Computed values

Q: What does PET-OMat-S (machine-learned potential) give for TaCrGe (tantalum chromium germanide) (space group P-62m, no. 189)?
A: The shear modulus (Hill average) is 101.3 GPa, the Young's modulus (Hill average) is 261.5 GPa, the elastic constant C11 is 341.6 GPa, the elastic constant C12 is 138.3 GPa, the elastic constant C13 is 163.3 GPa and the elastic constant C33 is 263.8 GPa.

Task: estimate the DFT (r2SCAN) result for Hf2TiO5 (hafnium titanium oxide) (space group Cmc21, no. 36) (2 GPa).
Answer: longest distance from Hf to its first shell of neighbours 2.224 Å and change in volume -1.254 %